| Compound | Space group | Case | measured | Functional | Theoretical VBM–CBM gap [eV] |
|---|---|---|---|---|---|
| SnIn2Se2Te2 | R3m | - | - | LDA | 0.00 |
| InGa3PAs3 | Pm | -1.5% uniaxial strain along [010] | - | PBE0@PBE | 1.59 |
| CuPt-ordered InGaP2 | R3m | +1% uniaxial strain along [0001] | unstrained Ga0.5In0.5P (CuPt-ordered, R3m): band gap = 1.85 eV (298 K, ordered alloy, smallest gap observed) | WC | 0.58 |
| ordered W0.5Mo0.5S2 | - | 2D form, lattice parameters set to WMoSe4 values | - | SCAN | 0.92 |
| Sn2Ge2Se3Te | Pm, #6 | +1.6% [010] uniaxial strain | - | HSE06@PBE | 0.73 |
| HfNbO4 | I-4m2, #119 | - | - | PBE | 0.00 |
| fluorite-type iridium(IV) oxide | - | - | IrO2 (rutile, P42/mnm): band gap = 0 eV (metallic, no gap) | r²SCAN+D3(BJ) | 0.00 |
| CaRh2O4 | Fd-3m | - | - | HSE06@PBE | 2.89 |